DFT results

We ran BLYP+U on a sheet of PuBr3 (plutonium tribromide) and found that its electron affinity (EA) is 3.90 eV.

We ran rSCAN on a sheet of In3GaTe4 (remark: doubtful) and found that its electron affinity (EA) is 4.07 eV.

When a sheet of HfS2 (hafnium disulphide) is calculated with HSE06@PBE, the electron affinity (EA) is 4.69 eV.

We ran HISS on a sheet of USbAsO6 (remark: doubtful) and found that its electron affinity (EA) is 2.69 eV.

When a sheet of Sb2Te3 is calculated with r²SCAN, the electron affinity (EA) is 4.12 eV.

We ran HISS on a sheet of Hf3TiS8 (isotropic in-plane strain of +1.5%) and found that its electron affinity (EA) is 5.28 eV.

We ran HISS on a sheet of WMoS3Se (uniaxially strained in-plane by +2%, normal to a shortest lattice vector) (remark: doubtful) and found that its electron affinity (EA) is 4.39 eV.

When a sheet of VCl3 (vanadium(III) chloride) is calculated with LDA+U, the electron affinity (EA) is 5.45 eV.

We ran MS0 on a sheet of TiSn3Se8 and found that its electron affinity (EA) is 5.71 eV.

When a sheet of Al2TeSe is calculated with HSEsol (remark: doubtful), the electron affinity (EA) is 3.68 eV.

When a sheet of CdBr2 (cadmium(II) bromide) is calculated with LDA, the electron affinity (EA) is 4.03 eV.

When a sheet of SnMoS4 is calculated with LDA, the electron affinity (EA) is 6.04 eV.

We ran HSEsol on a sheet of SnInBiTe4 (remark: doubtful) and found that its electron affinity (EA) is 4.88 eV.

When a sheet of SnSSe is calculated with LDA+SOC (remark: doubtful), the electron affinity (EA) is 5.69 eV.

When a sheet of Sn2S3Se is calculated with PBEsol, the electron affinity (EA) is 5.27 eV.

When a sheet of NpSO5 (isotropic in-plane strain of +2.4%) is calculated with HISS, the electron affinity (EA) is 4.93 eV.

We ran HSE06@PBE on a sheet of SnZnSe2 (isotropic in-plane strain of +1.2%) (remark: doubtful) and found that its electron affinity (EA) is 4.04 eV.

When a sheet of YI3 (on the lattice of NpI3) is calculated with HSE06, the electron affinity (EA) is 3.48 eV.

When a sheet of LaI3 is calculated with EV93, the electron affinity (EA) is 3.30 eV.

We ran LDA on a sheet of PbFBr (on the lattice of PbFI) and found that its electron affinity (EA) is 4.35 eV.

When a sheet of CdCl2 (cadmium(II) chloride) is calculated with LDA, the electron affinity (EA) is 4.29 eV.

We ran HSE06 on a sheet of Hf4ZrSe10 (isotropic in-plane strain of +3%) and found that its electron affinity (EA) is 4.74 eV.

When a sheet of CuCl2 (cupric chloride) (uniaxially strained in-plane by -2.4%, normal to a shortest lattice vector) is calculated with HSE03 (remark: doubtful: this k-mesh is coarse for a metal), the electron affinity (EA) is 5.60 eV.

We ran HSE06 on a sheet of GaB3N2P2 (remark: doubtful) and found that its electron affinity (EA) is 3.20 eV.